DFT results

| formula | symmetry | system | method | remark | result |
|---|---|---|---|---|---|
| La₄PTe₃ | Cmmm | - | hybrid DFT (HSE06) | without LO-TO splitting | highest zone-center phonon frequency 257 cm-1 |
| Cd₄ZnSe₃STe | C2 | ordering with C2 symmetry, 50% of pairs unlike | optPBE-vdW | doubtful: it includes the strain energy of another functional's geometry | energy relative to the Imm2 order with 40% unlike pairs -0.346 meV/atom |
| Cd₂Mg₂SeTe₃ | P3m1 | - | MACE-MPA-0 (machine-learned potential) | - | elastic constant C44 10.12 GPa; Poisson's ratio (Hill average) 0.345; longitudinal speed of sound in a polycrystal 3.386 km/s; transverse speed of sound in a polycrystal 1.648 km/s; elastic Debye temperature 170.1 K |
| Mg₄CoSTe₄ | I4̄ | - | DFT-PBEsol | - | formation energy -0.65 eV/atom |
| Cr2B | Fddd | +1.5% uniaxial strain along [100] | DFT (r2SCAN) | doubtful: the average over energy may be far from the value at the Fermi level itself, and can even change the other way | density of states within about 0.4 eV of the Fermi level 0.759 states/eV per atom |
| Ti2TaMo5 | P4/mmm | - | EAM (force field) | - | volume 16.2 Å³/atom |
| Ta7Pt6 | R-3m | -1% uniaxial strain along [11-20] | DFT-PBEsol | - | volume 16.4 Å³/atom |
| Tl2RuCl2Br4 | C2/m | -1.5% biaxial strain in the (010) plane | DFT (r2SCAN) | - | lattice constant a 11.78 Å; lattice constant b 7.535 Å; lattice constant c 7.434 Å; density 5.794 g/cm³; mean distance to the nearest neighbour 2.622 Å; shortest distance from Ru to its first shell of neighbours 2.291 Å |